First-principles data

According to PBEsol, intergranular sulfur diffusion along the Σ3(112)[1-10] symmetrical tilt boundary in fcc rhodium (remark: the same calculation in r2SCAN missed its lab check) has a segregation energy, E_seg, with respect to the most stable bulk site in Rh (negative for attraction) of -1.32 eV.